Simulation summary

| Formula | Space group | System | Method | Remark | Result |
|---|---|---|---|---|---|
| cubic FeRhCoGa | F-43m | (1 1 0) surface plane, 4.1 Å thick layer | HSE06 | - | E_vac − E_F 4.6 eV |
| hexagonal SrPdP | P63/mmc | (11-20) surface plane, 8.2 Å thick layer | r2SCAN+SOC | - | E_vac − E_F 3.5 eV |
| scheelite-type zirconium orthogermanate | - | Pb-on-Ge substitution (Pb_Ge), substitution level 1/4 | r2SCAN | - | computed widest gap in the density of states around E_F 3.120 eV; computed highest occupied to lowest unoccupied eigenvalue gap 3.120 eV |
| tetragonal Mg2HfGa5 | I4/mmm | - | PET-OMAD-S (machine-learned potential) | - | B_0 68 GPa |
| tetragonal Sr2AgPd3Al4 | P-4m2 | - | PBEsol | - | density of states within about 0.4 eV of the Fermi energy 0.523 states/eV per atom |
| monoclinic Ti3Nb3C2N4 | Pm | neutral vacant C site (Va_C) (next to 4 Nb and 2 Ti), vs. pure elements, 24 atoms/cell | BEEF-vdW | doubtful: it includes the strain energy of another functional's geometry | defect formation enthalpy ΔH_f 0.3 eV |
| Pt2Al3 | P-3m1 | - | LDA | - | density of states within about 0.4 eV of the Fermi energy 0.193 states/eV per atom |
| tetragonal Hf2Sb | I4/mmm | (0 0 1) surface plane, 4.7 Å thick layer | HSE06 | - | E_vac − E_F 3.6 eV |
| tetragonal TaMn2Ga | P4/mmm | Zn-on-Ga substitution (Zn_Ga), substitution level 1/8 | r2SCAN | - | unit-cell edge length a 4.059 Å; c lattice constant 3.335 Å; average nearest-neighbor distance at the 14-coordinate dopant site 2.796 Å; relative change in mean atomic volume 0.118 % |
| tetragonal Ti5AuIn4 | P4/mmm | neutral antisite In on the Ti sublattice (In_Ti) (site 2 of 3), vs. pure elements, 40 atoms/cell | optPBE-vdW | doubtful: it includes the strain energy of another functional's geometry | defect formation enthalpy ΔH_f 1.1 eV |
| tetragonal Cs3PtH5 | P4/mbm | Ag-on-Pt substitution (Ag_Pt), substitution level 1/4 | r2SCAN | - | substitutional energy 3.1 eV |
| tetragonal Cs3CdH5 | I4/mcm | neutral vacant H site (Va_H) (6-fold site), simulation box of 36 atoms | LDA | - | computed widest gap in the density of states around E_F 2.042 eV; computed highest occupied to lowest unoccupied eigenvalue gap 0.098 eV |
| Mn3Fe2Co2 | R-3m | (11-20) surface, 4.8 Å film | r2SCAN | doubtful | density of states within about 0.2 eV of the Fermi energy 1.490 states/eV per atom |
| HfAlC2 | P4/mmm | - | LDA | doubtful: it includes the strain energy of another functional's geometry | formation enthalpy -0.1 eV/atom |
| orthorhombic TlCrO2Cl2 | Pmm2 | 2D sheet, 1 layer thick | vdW-DF2 | - | largest on-site spin moment 2.772 μB |
| InBi4Se7 | P-3m1 | neutral Bi vacancy (site 2 of 2), 36-atom cell | optPBE-vdW | doubtful: the average over energy may be far from the value at the Fermi level itself, and can even change the other way | density of states within about 0.4 eV of the Fermi energy 0.437 states/eV per atom |
| monoclinic W3S4Te2 | Cm | 2D sheet, 1 layer thick | r2SCAN+D3(BJ) | doubtful | electron affinity (EA) 3.2 eV |
| Ti2MoFe | P4/mmm | (110) surface, 6.4 Å film | EAM (force field) | - | γ_surf 1.8 J/m2 |
| orthorhombic BeHgS2 | Pmn21 | - | PET-OMat-S (machine-learned potential) | - | volume per atom 20 Å³ per atom |
| rhombohedral Hf4Ti4C5 | R3m | - | r2SCAN+SOC | - | density of states within about 0.4 eV of the Fermi energy 0.435 states/eV per atom |
| rhombohedral Y4Zn3In | R-3m | Pb-on-In substitution (Pb_In), substitution level 1/4 | r2SCAN+SOC | doubtful: it includes the strain energy of another functional's geometry | substitutional energy -0.1 eV |
| monoclinic ordered HfSe0.5Te1.5 | Pm | 2D sheet, 3 monolayers | r2SCAN+D3(BJ) | - | density of states within about 0.2 eV of the Fermi energy 0.106 states/eV per atom |
| Ni2Cu3Al3 | P-62m | (10-10) surface, 5.6 Å film | HSE06 | - | computed band gap E_g 0.0 eV |
| tetragonal La2CoNiN | P4/mmm | neutral vacant N site (Va_N), simulation box of 30 atoms | PBEsol | - | density of states within about 0.4 eV of the Fermi energy 0.707 states/eV per atom |